Calculated properties

| compound | space group | method | total magnetic moment per atom [μB/atom] |
|---|---|---|---|
| LaAc₃Fe₂Ga₂O₁₂ | #155 | r²SCAN | 0.00 |